First-principles data

Q: What does DFT-PBE give for Cd2AsBr (11-20) (space group P3m1) (slab thickness = 9.0 Å)?
A: The surface energy is 0.12 J/m².

Q: What does DFT-PBEsol give for SnSiGe2O8 (space group P-1)?
A: The energy of formation is -1.98 eV per atom.

Q: What does PET-OMat-S (machine-learned potential) give for NiZnSn2 (space group P-3m1)?
A: The shear modulus (Hill average) is 30.99 GPa, the Young's modulus (Hill average) is 81.64 GPa, the elastic constant C11 is 113.1 GPa, the elastic constant C12 is 57.96 GPa, the elastic constant C13 is 47.72 GPa and the elastic constant C33 is 137.9 GPa.

Q: What does PET-OMat-S (machine-learned potential) give for La2Zn6PbSi3 (space group P-6m2)?
A: The energy of formation is -0.11 eV per atom.

Task: estimate the DFT-r2SCAN result for Sb substituting for W in WMoSe4 (space group P-6m2) (1 in 4) (remark: doubtful: it includes the strain energy of another functional's geometry).
Answer: substitution energy 4.52 eV

Q: What does DFT (LDA) give for rock-salt SnTe (110) (slab thickness = 13.6 Å)?
A: The ionization potential is 4.68 eV.

Q: What does DFT-PBE give for Hg_In (site 2 of 2) in CuIn2Al3O8 (space group P1) (1 in every 4 substituted)?
A: The substitution energy is 2.65 eV.

Task: estimate the PET-OMAD-S (machine-learned potential) result for Ge substituting for As in B2AlAsSb2 (space group P3m1) (1 in 4).
Answer: substitution energy 1.15 eV

Task: estimate the DFT-PBEsol result for In_Si (site 1 of 2) in HfZrSi2O8 (space group I-4) (1 in every 4 substituted) (remark: doubtful: it includes the strain energy of another functional's geometry).
Answer: substitution energy 6.39 eV

Task: estimate the DFT-PBEsol result for TaWC2 (010) (space group C2/m) (slab thickness = 7.8 Å).
Answer: calculated band gap 0.00 eV

Q: What does revPBE give for the (11-20) surface of InGaP2 (space group P3m1) (8.1 Å film) (remark: doubtful: it includes the strain energy of another functional's geometry)?
A: The surface energy is 0.43 J/m².

Q: What does DFT-PBEsol give for Mg5Pb (space group R32) (remark: doubtful)?
A: The density of states within about 0.4 eV of the Fermi level is 0.473 states/eV per atom.